First-principles data

C at the Rh Σ3 (112)[1-10] symmetric tilt GB (fcc), area per solute atom of 0.71 nm² by DFT-r2SCAN (remark: this method missed its lab check) => ΔE_seg for the lowest-energy segregation site, bulk Rh interstitial reference (negative = attractive) -0.46 eV